compound, space group, functional, result
Sr3MnAs3, Pnma, r²SCAN+rVV10, mean on site force constant (Sr) 70 N/m; mean on site force constant (Mn) 101 N/m; mean on site force constant (As) 82 N/m
Ba3Sr3NbO8, R-3m, r²SCAN, mean on site force constant (Ba) 84 N/m; mean on site force constant (Sr) 98 N/m; mean on site force constant (Nb) 348 N/m; mean on site force constant (O) 105 N/m
C2H4K2N8O2, P21/c, r²SCAN+rVV10, mean on site force constant (K) 41 N/m; mean on site force constant (C) 839 N/m; mean on site force constant (O) 513 N/m; mean on site force constant (N) 587 N/m; mean on site force constant (H) 250 N/m
CsCoCl3·2H2O, Pcca, r²SCAN+U, mean on site force constant (Cs) 25 N/m; mean on site force constant (Co) 126 N/m; mean on site force constant (O) 566 N/m; mean on site force constant (H) 263 N/m; mean on site force constant (Cl) 55 N/m
BaLa2ZnO5, I4/mcm, r²SCAN, mean on site force constant (Ba) 86 N/m; mean on site force constant (La) 197 N/m; mean on site force constant (Zn) 195 N/m; mean on site force constant (O) 123 N/m
VBr3, P-1, r²SCAN+U+rVV10, mean on site force constant (V) 163 N/m; mean on site force constant (Br) 84 N/m
Ba2AgAs, Fm-3m, r²SCAN+rVV10, mean on site force constant (Ba) 49 N/m; mean on site force constant (Ag) 26 N/m; mean on site force constant (As) 47 N/m
Mg2ScNbO6, R3, r²SCAN, mean on site force constant (Mg) 165 N/m; mean on site force constant (Sc) 266 N/m; mean on site force constant (Nb) 498 N/m; mean on site force constant (O) 209 N/m